Computed values

O vacancy decorated with 2 H near the interface of amorphous SiO2 on amorphous InGaZnO4 (model no. 2), 1.2 Å deep in a-InGaZnO4, measured from interface 1 / HSE06 (remark: one site in one model; the defect moves or rebonds away from this site; a nearby site is lower; a lower structure may be missing; the passivant doesn't stay bonded at the defect; binding against interstitial H probably comes from the glass's unlike sites, not an attraction; an unsure charge correction; not checked against measurements) / binding energy, positive = bound, referenced to 2 separate H interstitial atoms 5.0 Å into the amorphous InGaZnO4, at E_F = E_mid(a-InGaZnO4) 0.42 eV